Q: What does PBEsol give for Nb₂Pd₄InGa (Pmmm) (+4.5% shear strain between [001] and [100])?
A: The N(E) within ~0.2 eV of E_F is 0.641 states/eV per atom, the strain energy is 9.429 meV per atom and the stress in shear is 4.224 GPa.